First-principles data

| Formula | Space group | Theory | E_form [eV per atom] |
|---|---|---|---|
| LiCrTi2O6 | R3 | r2SCAN | -3.0 |
| CaDyV₂O₆ | P1, no. 1 | r²SCAN+U | -3.1 |
| MgAu₂Al | Fm-3m, no. 225 | PBE | -0.5 |
| Ni3Al4Si3 | Im-3m | r2SCAN | -0.2 |